First-principles data

When RuCoVTiAs2 (P21/m) is calculated with DFT-r2SCAN, the ρ is 8.12 g/cm3, the formation energy with respect to competing phases is 59 meV atom⁻¹, the cohesive energy is 4.96 eV per atom and the electronic DOS g(E_F) is 0.52 per eV per atom.

We ran DFT-r2SCAN on Sr9LaNi5O20 (strontium lanthanum nickel oxide) (Cmmm) and found that its atomic volume is 13 Å³ per atom.

When TaNbO5 (tantalum niobium oxide) (Pmc21) is calculated with r2SCAN+rVV10, the ΔH_f is -3.0 eV per atom.

We ran DFT-r2SCAN on ThCo4Si (P-6m2) and found that its ΔH_f is -0.2 eV per atom.

We ran r2SCAN+rVV10 on PdCrSe3 (P-3) and found that its maximum on-site magnetic moment is 2.90 Bohr magnetons, its net magnetization is 0.00 T, its magnitude of the spin polarization at the Fermi level is 0.00 % and its magnetic energy difference ΔE = E_other − E_FM (lowest-energy other order) is -9 meV per magnetic atom.

When VWB (vanadium tungsten boride) (Pnma) is calculated with DFT-r2SCAN, the atomic volume is 11 Å³ per atom.

We ran r2SCAN+rVV10 on Ni2Sb2Se5 (Cmc21) and found that its ρ is 6.47 g/cm3, its formation energy with respect to competing phases is 65 meV atom⁻¹ and its cohesive energy is 3.48 eV per atom.

When rutile VO2 (P42/mnm) is calculated with DFT-r2SCAN, the ρ is 4.72 g/cm3, the formation energy with respect to competing phases is 14 meV atom⁻¹, the cohesive energy is 6.08 eV per atom and the electronic DOS g(E_F) is 0.43 per eV per atom. As measured, VO2 (P42/mnm) has a density of 4.65 g/cm³ (tetragonal, theoretical density). As measured, VO2 (P21/c) has a cohesive energy of 5.96 eV per atom (heats of formation).

We ran DFT-r2SCAN on La2ScNiPt2C4 (Pmm2) and found that its ΔH_f is -0.6 eV per atom.

When La2ZnZrO6 (Cmc21) is calculated with r2SCAN+rVV10, the ΔH_f is -3.3 eV per atom.

We ran r2SCAN+U on RuV2O6 (ruthenium vanadium oxide) (P21/c) (remark: the magnetic order is undecided) and found that its net magnetization is 0.2 μ_B/atom.

When BiGaO2 (bismuth gallium oxide) (P21/c) is calculated with r2SCAN+rVV10, the ρ is 7.59 g/cm3, the formation energy with respect to competing phases is 187 meV atom⁻¹ and the cohesive energy is 4.26 eV per atom.

When monoclinic lutetium oxide fluoride is calculated with DFT-r2SCAN, the net magnetization is 0.0 μ_B/atom.

We ran r2SCAN+rVV10 on BiAsS3 (P212121) and found that its atomic volume is 24 Å³ per atom.

We ran DFT-r2SCAN on YInTiO5 (yttrium indium titanium oxide) (Pbam) and found that its ΔH_f is -3.0 eV per atom.

We ran DFT-r2SCAN on a (103) slab of intermetallic Co3Ni4Cu (P4/mmm) and found that its surface energy γ is 2.3 J/m^2.